DFT results

CdZn2S3 (cadmium zinc sulfide) (I-4m2), -1.5% equibiaxial strain in (001) by GW (G0W0 from PBE) => computed electronic band gap 2.6 eV